[DD-RSH-CAM] 3R-MoS2 (space group R3m), interstitial Ru: nearest-neighbour distance dNN of Ru (neighbour: S), charge +2 = 2.36 Å, nearest-neighbour distance dNN of Ru (neighbour: S), charge +1 = 2.32 Å, nearest-neighbour distance dNN of Ru (neighbour: S), charge 0 = 2.30 Å, nearest-neighbour distance dNN of Ru (neighbour: S), charge -1 = 2.17 Å, nearest-neighbour distance dNN of Ru (neighbour: S), charge -2 = 2.18 Å
[r²SCAN+rVV10] 2H-WS2 (space group P63/mmc), interstitial Ru (remark: this charge state isn't settled): nearest-neighbour distance dNN of Ru (neighbour: S), charge +1 = 2.24 Å, nearest-neighbour distance dNN of Ru (neighbour: S), charge 0 = 2.21 Å
[HSE] zinc-blende CdS, Ru_Cd center: nearest-neighbour distance dNN of Ru (neighbour: S), charge +2 = 2.24 Å, Δr(Ru) from the lattice site, q = +2 = 0.03 Å, nearest-neighbour distance dNN of Ru (neighbour: S), charge 0 = 2.47 Å, Δr(Ru) from the lattice site, q = 0 = 0.02 Å